Ga3InPd4Ba2 (space group P-4m2) by r²SCAN → bandwidth of hyperbolic dispersion 0.00 eV, mean interband ε″ (800–2500 nm) 38
LaAu7Ga5 (space group Imm2) by r²SCAN → bandwidth of hyperbolic dispersion 0.00 eV, mean interband ε″ (800–2500 nm) 78
Ga4CuNi3Y2 (space group P-4m2) by r²SCAN → bandwidth of hyperbolic dispersion 0.00 eV, mean interband ε″ (800–2500 nm) 32
Al2ZnMg8 (space group Immm) by r²SCAN → bandwidth of hyperbolic dispersion 0.00 eV, mean interband ε″ (800–2500 nm) 57